Calculated properties

monoclinic As2Te3, Cr substituting for Te (site 3 of 3), 1 of 18 replaced; HSE06+D3(BJ) (remark: doubtful: the k-mesh, or the interpolation on it, may be too coarse); net spin magnetisation per cell: 4 μB
S3TeW2, Bi substituting for W (next to 5 S and 1 Te) in a sheet, 1 of 12 replaced; r²SCAN+D3(BJ); net spin magnetisation per cell: 1 μB; maximum atom-resolved spin moment: 0.241 μB
TcCl3 (space group R-3m), Fe substituting for Tc, 1 in 6; DFT-LDA; net spin magnetisation per cell: 1.001 μB; maximum atom-resolved spin moment: 0.379 μB
triclinic AlGaHgS3Se (space group P1), neutral missing Ga atom, supercell size: 35 atoms; r²SCAN+rVV10; net spin magnetisation per cell: 1 μB; maximum atom-resolved spin moment: 0.392 μB
tetragonal SrTiO3 (space group I4/mcm), N substituting for O (6-fold site), 1 in 24; vdW-DF-cx; net spin magnetisation per cell: 1 μB; maximum atom-resolved spin moment: 0.479 μB
keatite (O2Si), Ir substituting for Si (site 1 of 2), 1 of 12 replaced; r2SCAN meta-GGA (remark: doubtful: the run may have ended in a false, metastable or unconverged electronic or spin state); net spin magnetisation per cell: 1 μB; maximum atom-resolved spin moment: 0.487 μB
trigonal S4Se2Zr3 (space group P-3m1), vanadium substituting for Zr (next to 6 S), 16.7% V-doped; rVV10; net spin magnetisation per cell: 1.031 μB; maximum atom-resolved spin moment: 1.329 μB
cubic HfMn2Nb (space group Fm-3m), neutral Mn antisite on the Hf site, supercell size: 32 atoms; DFT (PBEsol) (remark: doubtful); net spin magnetisation per cell: 2.588 μB